Simulation summary

* gas-phase negative ion formation via e⁻ + Ru(O)H → RuO⁻ + H: r2SCAN-D4//ωB97X-D3(BJ) (remark: not checked against measurements) 0 K thermochemical limit for the reaction 1.55 eV
* the gas-phase dissociative electron attachment e⁻ + nBuSH → nPr + CH2SH⁻, parent molecule: 1-butanethiol: ωB97M-V//ωB97X-D3(BJ) (remark: not checked against measurements) 0 K thermochemical limit for the reaction 2.95 eV
* the gas-phase dissociative ionization e⁻ + ZrMe(OMe) → Zr(OMe) + CH3⁺ + 2 e⁻: PBE0-D3(BJ)//ωB97X-D3(BJ) (remark: not checked against measurements; a ground state's spin is unsure) 0 K thermochemical limit for the reaction 12.97 eV
* the gas-phase ion-pair formation e⁻ + GaEt2Cl → GaEtCl⁻ + C2H5⁺ + e⁻: PBE0-D3(BJ)//ωB97X-D3(BJ) (remark: not checked against measurements) 0 K thermochemical limit for the reaction 9.23 eV